| Crystal | Case | Theory | AEA [eV] |
|---|---|---|---|
| gaseous tfac | name: the neutral radical of the trifluoroacetylacetonato ligand | B2GP-PLYP-D3(BJ)//ωB97X-D3(BJ) | 3.57 |